DFT results

Sr2Rh3CuSn4 [P-4m2] by r2SCAN => strontium electric field gradient (Vzz) 1.96 ×10²¹ V/m², EFG asymmetry parameter η at the Sr site 0.51, Sr quadrupolar coupling magnitude 14.4 MHz, highest Sr NQR frequency 2.36 MHz, copper electric field gradient (Vzz) 2.37 ×10²¹ V/m², EFG asymmetry parameter η at the Cu site 0.00